V2FeNiSn2 [I-42d], (110) surface, 4.1 Å film
functional: PBEsol
largest spin moment on one atom: 1.334 μB

InGa5AlAs7 [R3m, #160], neutral point defect V_Ga (site 2 of 5), periodic cell with 42 atoms
functional: AM05
largest spin moment on one atom: 0.121 μB

InGa2N2As [P3m1, #156], neutral point defect V_Ga (next to 4 N), periodic cell with 48 atoms
functional: r2SCAN+D4
largest spin moment on one atom: 0.186 μB

Ca2CoCuN2 [Pmmm]
functional: r2SCAN+rVV10
largest spin moment on one atom: 1.446 μB

UNI [P4/nmm]
functional: r2SCAN
largest spin moment on one atom: 1.964 μB

Hf2VS4Se2 [C2/m], sheet, 2 layers
functional: HSEsol
largest spin moment on one atom: 1.132 μB

Co2Pd6Ni [Fmmm, #69], (010) surface, film 11.1 angstroms in thickness
functional: HSE06
remark: doubtful: the cells may be in different spin or electronic states, so their differences needn't come from the stated change
largest spin moment on one atom: 2.434 μB

PbTi3O7 [P21/m, #11], point defect Li_Pb, site fraction 1/4
functional: r2SCAN+rVV10
largest spin moment on one atom: 0.197 μB

HfVF6 [Fm-3m], Nb substituting for V, 1 in 4
functional: r2SCAN
largest spin moment on one atom: 2.442 μB

TlCuBiCl6 [C2, #5], (100) surface, film 3.5 angstroms in thickness
functional: PBEsol
largest spin moment on one atom: 0.471 μB

K2CuNiF6 [I4/mmm]
functional: optB88-vdW
largest spin moment on one atom: 1.327 μB

Ba2CuP2O8 [C2/m], (001) surface, 19.8 Å film
functional: HISS
remark: not the ground state
largest spin moment on one atom: 0.800 μB